First-principles data

Calculations on BaSn$_2$ (space group P$\bar{3}$m1) with r2SCAN (remark: may be too low, without LO-TO splitting) yield a highest phonon frequency of 160 cm-1.
With r²SCAN+U, we obtain for NiPdGaF$_6$ (space group C2/c) a highest phonon frequency of 560 cm-1, a highest longitudinal phonon frequency at gamma of 560 cm-1, a mean phonon frequency of 274 cm-1, a Debye temperature of the mean phonon frequency of 525 K, a widest phonon gap of 27 cm-1 and a zero point energy of 50.9 meV/atom.
Calculations on CdBeSe$_2$ (space group Pna2$_1$) with r2SCAN yield a highest phonon frequency of 517 cm-1, a highest longitudinal phonon frequency at gamma of 517 cm-1, a mean phonon frequency of 214 cm-1, a Debye temperature of the mean phonon frequency of 411 K, a widest phonon gap of 207 cm-1 and a zero point energy of 39.8 meV/atom.
With r2SCAN, we obtain for BiPtSe (space group P2$_1$3) a highest phonon frequency of 171 cm-1, a mean phonon frequency of 113 cm-1, a Debye temperature of the mean phonon frequency of 218 K, a widest phonon gap of 12 cm-1, a zero point energy of 21.1 meV/atom and an isochoric specific heat at 298 K of 0.151 J/(g K).
Calculations on MnFe3Te4 (space group Cm) with r2SCAN (remark: may be too low, without LO-TO splitting) yield a highest phonon frequency of 225 cm-1.
With r2SCAN, we obtain for Sr$_2$InGaO$_5$ (space group Cmc2$_1$) a highest phonon frequency of 671 cm-1, a highest longitudinal phonon frequency at gamma of 668 cm-1, a mean phonon frequency of 299 cm-1, a Debye temperature of the mean phonon frequency of 573 K, a widest phonon gap of 13 cm-1 and a zero point energy of 55.6 meV/atom.
With r2SCAN, we obtain for Zn(AsF6)F (space group Imma) a highest phonon frequency of 795 cm-1, a highest longitudinal phonon frequency at gamma of 795 cm-1, a mean phonon frequency of 325 cm-1, a Debye temperature of the mean phonon frequency of 624 K, a widest phonon gap of 62 cm-1 and a zero point energy of 60.5 meV/atom.
With r2SCAN, we obtain for Na$_3$SnSi$_3$O$_9$F (space group C2/m) a highest phonon frequency of 1157 cm-1, a highest longitudinal phonon frequency at gamma of 1157 cm-1, a mean phonon frequency of 437 cm-1, a Debye temperature of the mean phonon frequency of 839 K, a widest phonon gap of 91 cm-1 and a zero point energy of 81.3 meV/atom.